Computed values

We ran PBEsol on the (001) surface of monoclinic Pb2RuSrO6 in No. 14 (12.4 Å film) and found that its mean nearest-neighbour distance is 2.050 angstrom, its slab thickness d between the centres of the outermost atoms is 11.68 angstrom and its min. internuclear distance is 1.827 angstrom.

When the (100) surface of tetragonal Co2Rh in No. 129 (3.9 Å film) is calculated with r²SCAN (remark: doubtful: it includes the strain energy of another functional's geometry), the γ_surf is 2.41 J/m2.

When monoclinic HgTl2Se2 in No. 14 is calculated with evGW0@r²SCAN, the calculated largest eigenvalue gap in the neighborhood of the Fermi level is 1.040 eV and the calculated E_LUMO − E_HOMO is 1.040 eV.

When the (110) surface of tetragonal CuAgLa2 in No. 123 (13.1 Å film) is calculated with r²SCAN+SOC, the γ_surf is 0.84 J/m2.